Computed values

Formula & Symmetry & Case & Theory & DOS near EF (about ±0.2 eV) [states/eV per atom] \\
\hline
Nb4V2Mo3(11-20) surface & P-3m1 & d_slab = 4.5 Å & r2SCAN+SOC & 1.480 \\
Ti8In(001) surface & I4/mmm & d_slab = 3.9 Å & vdW-DF-C09 & 1.118 \\